Within DFT (r2SCAN), K3SnOF5 (space group P21) is found to have an electronic permittivity by r2SCAN of 2.12.

ThZr5Ni2 (space group Cm) was studied in DFT (r2SCAN), where its volume equals 20.9 Å³ per atom.

In2SnSe (space group R3m) was studied in r2SCAN+rVV10, where its energy of formation equals -0.20 eV per atom.

Th2IrCd (space group Fm-3m) was studied in DFT (r2SCAN), where its net moment equals 0.00 μB per atom.

Within DFT (r2SCAN), Mg2ZrAu (space group P-3m1) (remark: the magnetic order is undecided) is found to have a largest atomic moment of 0.78 μB, a magnetisation of 0.00 T, a size of the spin polarisation at Fermi level of 0.00 % and a lead of parallel spins over the best other order of -3 meV per magnetic atom.

Na4CdOF4 (space group I4/mmm) was studied in DFT (r2SCAN), where its volume equals 12.3 Å³ per atom.

TaIrSe4 (space group Pmn2_1) was studied in r2SCAN+rVV10, where its density equals 8.70 g/cm³ and its cohesive energy equals 5.21 eV/atom.

Within r2SCAN+U, V4O5 (space group P4_1) (remark: the magnetic order is undecided) is found to have a net moment of 0.00 μB per atom.

Within DFT (r2SCAN), Pb3Cu8O16 (space group P-4) is found to have a theoretical band gap of 0.00 eV.

La3NiGe2 (space group Pnma) was studied in DFT (r2SCAN), where its shear modulus equals 29 GPa and its Young's modulus equals 75 GPa.

WSe3 (space group P1) was studied in r2SCAN+rVV10, where its energy of formation equals -0.43 eV per atom.

Within r2SCAN+U, CoScVO4 (space group Imma) is found to have a density of 4.60 g/cm³ and an energy above competing phases of 24 meV/atom.

Within r2SCAN+rVV10, YBiCo2Se5 (space group P4/nmm) is found to have an energy of formation of -0.65 eV per atom.

Mn2CrO6 (space group P42/mnm) was studied in DFT (r2SCAN), where its energy of formation equals -2.05 eV per atom.

A (0001) slab of FGT (space group P6_3/mmc) was studied in r2SCAN+rVV10, where its work function equals 4.63 eV.

Within r2SCAN+rVV10, FeSc2RuTe6 (space group Pmn2_1) is found to have a net moment of 0.00 μB per atom.

Within r2SCAN+rVV10, AgCu2PO4 (space group P-1) (remark: the magnetic order is undecided) is found to have a largest atomic moment of 0.67 μB, a magnetisation of 0.00 T, a size of the spin polarisation at Fermi level of 2 % and a lead of parallel spins over the best other order of 4 meV per magnetic atom.

Within DFT (r2SCAN), Ba3RhAs3 (space group F-43m) is found to have an energy of formation of -0.98 eV per atom.

Within r2SCAN+D4, Nb2WO5I6 (space group C2) is found to have a theoretical band gap of 0.47 eV.

Within DFT (r2SCAN), CaCl2F8 (space group I422) is found to have an energy of formation of -1.59 eV per atom.

Within hybrid DFT (HSE06), BaTh2O2N2 (space group R-3m) is found to have a bulk modulus in HSE06 of 139 GPa, a shear modulus in HSE06 of 60 GPa and a Young's modulus in HSE06 of 158 GPa.

Within r2SCAN+U, Y2Mn2O7 (space group Fd-3m) is found to have a bulk modulus of 205 GPa.

Within DFT (r2SCAN), Ru2IrO5 (space group Pmn2_1) is found to have a density of 8.82 g/cm³, an energy above competing phases of 156 meV/atom, a cohesive energy of 5.16 eV/atom and a states at Fermi level of 0.47 per eV per atom.

CaMnHf2Se6 (space group I4_1/amd) was studied in DFT (r2SCAN), where its net moment equals 0.00 μB per atom.